DFT results

* Bi₂Sb₂STe₅ in P2/m, freestanding sheet, 2L: HSE06+D3 CBM effective mass 0.10 mₑ
* CsGdS2 in P63/mmc, P substituting for S, 1 in 16: r²SCAN (remark: doubtful: the run may have ended in a false, metastable or unconverged electronic or spin state) net spin magnetization integrated over the cell 57 μ_B
* CdSn₄Se₅ in I4/m, (100) slab, 14.0 Å thick film: PET-MAD-S 1.6 (machine-learned potential) surface formation energy 0.30 J m-2
* Hf₃Zr₂S₆Se₄ in P3m1, neutral point defect Va_Se (site 3 of 4), 45 atoms per supercell: r2SCAN+D3(BJ) (remark: doubtful) calculated largest energy gap near the Fermi level 0.200 eV